the gas-phase dissociative electron attachment e⁻ + AlMe(Me-amd) → AlMe + Me-amd⁻, Me-amd: N,N'-dimethylacetamidinato; PBE0-D3(BJ)//ωB97X-D3(BJ) (remark: not checked against measurements); thermochemical reaction threshold ΔE(0 K): 1.86 eV
gas-phase dissociative electron attachment e⁻ + BH2(NHMe) → BH2⁻ + NHMe; ωB97M-V//ωB97X-D3(BJ) (remark: not checked against measurements; a ground state's spin is unsure); thermochemical reaction threshold ΔE(0 K): 5.64 eV
the gas-phase dissociative electron attachment e⁻ + B(iPr)Cl2 → BCl2 + iPr⁻; r²SCAN-D4//ωB97X-D3(BJ) (remark: not checked against measurements); thermochemical reaction threshold ΔE(0 K): 4.22 eV
dissociative ionization of gas-phase W(O)H2 by electron impact to give W(O)H⁺ + H + 2e⁻; CCSD(T)//ωB97X-D3(BJ) (remark: not checked against measurements; some of this molecule's thresholds have a large triples correction); thermochemical reaction threshold ΔE(0 K): 11.12 eV